Computed values

Cu(111) (clean surface), ordered monolayer of the carboxylic acid C7H5F9O2 (R-COOH → RCOO* + ½ H2, R = 1H,1H,2H,2H-perfluorohexyl) / r2SCAN+rVV10 on rev-vdW-DF2 geometries (remark: this kind of calculation missed its lab check) / packing density with the lowest energy per molecule (out of 2.6, 3.04 and 3.64): 3.64 molecules/nm²